Simulation summary

At the Stillinger-Weber (force field) level, HgZn₃S₃Se [P3m1] shows a C44 of 26.75 GPa.
At the DFT (PBE) level, Ca2SnO4 [Pbam] (-1% uniaxial strain along [001]) shows a lowest zone-center optical phonon frequency (negative if imaginary) of 100.2 cm-1.
At the AM05 level, Hf₃Zr₂N₅ [C2/m] (uniaxially strained by -2% along [100]) shows an average DOS within approximately ±0.2 eV of the Fermi level of 0.312 states/eV per atom.
According to PBE+U, K₂V₂OF₁₀ [P2/c] has a largest local magnetic moment (spin contribution) of 0.000 μB.